{"formula": "CoNiAl2(110) surface", "sg": "P4/mmm, no. 123", "case": "film 8.0 angstroms in thickness", "xc": "LDA", "DOS near EF (about ±0.2 eV) [states/eV per atom]": 0.639}
{"formula": "cubic sodium tetrathioantimonate", "xc": "HSE06@PBE", "calculated minimum direct band gap [eV]": 3.112}
{"formula": "BiSbSTe2", "sg": "R3m, no. 160", "case": "two-dimensional (2D) nanosheet, layer number N = 1", "xc": "r²SCAN+D3(BJ)", "effective mass of electrons [m0]": 0.12}
{"formula": "ordered Na0.75Li0.25S(11-20) surface", "sg": "P-6m2, no. 187", "case": "film 10.8 angstroms in thickness", "xc": "vdW-DF", "remark": "doubtful: it includes the strain energy of another functional's geometry", "surface formation energy [J/m2]": 0.50}